Computed values

## TiCl2I (Cmcm)
DFT-LDA results
remark: doubtful: the cell's symmetry or starting geometry may have kept it from a lower structure
calculated band gap: 0.00 eV